Simulation summary

RPBE on r2SCAN geometries predicts that dissolved Ni in AuAl2 (Fm-3m) (rich limits set by the pure elements or spontaneous vacancies, ignoring other compounds) (remark: the same calculation in r2SCAN missed its lab check; this route is in doubt) has an activation energy for Al-vacancy-mediated diffusion at equilibrium under Au-rich conditions, referenced to the most stable site of 1.93 eV and an Al-rich equilibrium activation enthalpy of diffusion via V_Al, with its most stable site as the zero of energy of 4.44 eV.
optB86b-vdW on r2SCAN geometries predicts that Ga dissolved in NbAl₃ (I4/mmm) (element-rich limits at μi = μi(pure element) or where a vacancy formation energy reaches zero, other compounds neglected) (remark: the same calculation in r2SCAN missed its lab check) has an activation energy for Al-vacancy-mediated diffusion at equilibrium under Nb-rich conditions, referenced to the most stable site of 2.54 eV and an Al-rich equilibrium activation enthalpy of diffusion via V_Al, with its most stable site as the zero of energy of 3.10 eV.
PBEsol on r2SCAN geometries gives Ag dissolved in PtAl₂ (Fm-3m) (element-rich limits at μi = μi(pure element) or where a vacancy formation energy reaches zero, other compounds neglected) (remark: the same calculation in r2SCAN missed its lab check) an activation energy for Al-vacancy-mediated diffusion at equilibrium under Pt-rich conditions, referenced to the most stable site of 2.09 eV and an Al-rich equilibrium activation enthalpy of diffusion via V_Al, with its most stable site as the zero of energy of 5.15 eV.
optB86b-vdW on r2SCAN geometries gives Ta dissolved in ScAl (Pm-3m) (element-rich limits at μi = μi(pure element) or where a vacancy formation energy reaches zero, other compounds neglected) (remark: the same calculation in r2SCAN missed its lab check; this route is in doubt) an activation energy for Al-vacancy-mediated diffusion at equilibrium under Sc-rich conditions, referenced to the most stable site of 3.31 eV and an Al-rich equilibrium activation enthalpy of diffusion via V_Al, with its most stable site as the zero of energy of 4.41 eV.
PBEsol on r2SCAN geometries gives Bi dissolved in CuAl₂ (I4/mcm) (element-rich limits at μi = μi(pure element) or where a vacancy formation energy reaches zero, other compounds neglected) (remark: the same calculation in r2SCAN missed its lab check; this route is in doubt) an activation energy for Al-vacancy-mediated diffusion at equilibrium under Cu-rich conditions, referenced to the most stable site of 1.68 eV and an Al-rich equilibrium activation enthalpy of diffusion via V_Al, with its most stable site as the zero of energy of 1.95 eV.